Calculated properties

Within r2SCAN on r2SCAN+rVV10 geometries, the reaction Si-H + NH3 → Si-NH2 + H2 of one molecule with one Si-H bond in Si40C44H60 model of a-SiC:H at 42 at% H (mean over 3 typical bonds) (remark: the same calculation in r2SCAN+rVV10 missed its lab check on reaction energies; the glass is a bond-switching model) is found to have a reaction energy (from the free gas and the empty glass, with the by-product removed to the gas, negative if favourable) of 0.17 eV.
Within r2SCAN+rVV10, acetic acid adsorbed on α-cristobalite SiO2(101) with 4.9 Si-CH3 per nm² (coverage 0.61 per nm², intact) is found to have a shortest hydrogen bond (O-H···O, from the adsorbate's H to the acceptor) of 1.80 Å, a largest change in O-H bond length on adsorption of 0.016 Å, a largest change in C-O bond length on adsorption of -0.014 Å and a largest change in C-H bond length on adsorption of 0.007 Å.
Within DFT-PBEsol, a random distribution of nitrogen vacancies in HfN (hafnium nitride) (space group Fm-3m) (5.8 per 100 lattice sites, or 12% of the N sites) is found to have a typical distance from N to the nearest N of 3.15 Å, a typical distance from N to the nearest Hf of 2.22 Å and a typical distance from Hf to the nearest Hf of 3.13 Å.
Within DD-PBE0 on HSE06 geometries, Ru_Hf in monoclinic hafnium oxide (charge -1, spin 1/2, about C1 symmetry, nucleus: O with 3 Hf at 2.13 to 2.23 Å and 1 Ru at 2.23 Å, 2.23 Å from the atom with the most spin) is found to have an isotropic ¹⁷O hyperfine coupling a of -6.46 MHz, an axial ¹⁷O hyperfine coupling b (A∥ = a + 2b) of -2.12 MHz, a quadrupole coupling eQVzz/h of ¹⁷O of -1.99 MHz and a net spin on the atom (in its Voronoi cell) of 0.011 electrons.
adsorbed MoO2Cl2 on Mo(110) with preadsorbed B at 23.2 atoms/nm² (1.12 nm² cell) was studied in RPBE//rev-vdW-DF2 (remark: the same calculation in rev-vdW-DF2 missed its lab check on clean surfaces), where its adsorption energy (negative if bound) equals -0.47 eV.
Si at the Σ11 (113)[1-10] symmetric tilt grain boundary in fcc Al (substituting for Al, 1.08 solute atoms per nm²) was studied in r2SCAN + Landauer transport (remark: this method missed its lab check on pure metals' clean boundaries; may not be converged), where its specific resistance added to the clean boundary's equals 0.002 fΩ m², its specific resistance equals 0.349 fΩ m², its mean electron reflection probability equals 33.4 % and its Landauer conductance per area equals 0.9569 ×10¹⁵ S/m².
Within r2SCAN+rVV10//rev-vdW-DF2, the reaction C2H2* → 2 CH* on N-terminated ε-TaN(10-11) (remark: not checked against measurements) is found to have a reaction energy (each species adsorbed separately) of -0.49 eV.
Within r2SCAN+rVV10, orthorhombic antipolar Hf0.5Zr0.5O2 (space group No. 61, Pbca) containing manganese on 9.38% of its cation sites and charge-balancing oxygen vacancies on 4.69% of its O sites (stress-free, one quasi-random Zr15Hf14Mn3O61 cell) is found to have a volume per cation site of 33.23 Å³ and a net spin moment of the cell (from a start with parallel spins) of 15 μB.
Within PBEsol on r2SCAN+rVV10 geometries, TiO2:N (rutile, 2 N_O and 1 V_O in 16 formula units) (lowest arrangement found, stress-free, space group Cm, the ideal rutile cell's axes a ≤ b) (remark: not checked against measurements) is found to have a mean Born effective charge of Ti along a of 5.82 e, a mean Born effective charge of Ti along b of 5.82 e, a mean Born effective charge of Ti along c of 7.17 e, a mean Born effective charge of O along a of -2.99 e, a mean Born effective charge of O along b of -2.99 e and a mean Born effective charge of O along c of -3.67 e.
Within DFT-PBEsol, the step edge parallel to [1-11] between (110) terraces of W (tungsten) (space group Im-3m) (unreconstructed, one layer high) (remark: not checked against measurements; not resolved from the numerical error) is found to have a step-step repulsion coefficient A (in an energy per length of A/w² for terraces of width w) of 29 meV Å.
Within ωB97M-V//ωB97X-D3(BJ), the loss of I⁻ from TaCl2I on gas-phase electron attachment to leave neutral TaCl2 (remark: not checked against measurements; a ground state's spin is unsure) is found to have a thermochemical threshold energy at 0 K of 0.35 eV.
a single gas-phase pair of neutral Si and Ir atoms (lowest electronic state found, relative to the separate atoms) was studied in scalar-relativistic Hartree-Fock (remark: not checked against measurements; lacks spin-orbit coupling, which matters here), where its interaction energy (0.9 Å apart) equals 192.4 eV, its interaction energy (1 Å apart) equals 121.1 eV, its interaction energy (1.1 Å apart) equals 75.39 eV, its interaction energy (1.2 Å apart) equals 47.03 eV, its interaction energy (1.3 Å apart) equals 29.05 eV and its interaction energy (1.4 Å apart) equals 17.53 eV.